Calculated properties

compound; space group; system; theory; gap between the layers (at 12.5% tensile strain) [Å]; gap between the layers (at 15% tensile strain) [Å]; gap between the layers (at 17.5% tensile strain) [Å]; gap between the layers (at 20% tensile strain) [Å]; gap between the layers (at 22.5% tensile strain) [Å]
hexagonal C; P6₃/mmc; layered graphitic form, fully relaxed tensile deformation in the [0001] direction; r²SCAN+rVV10; 3.750; 3.833; 3.917; 4.000; 4.083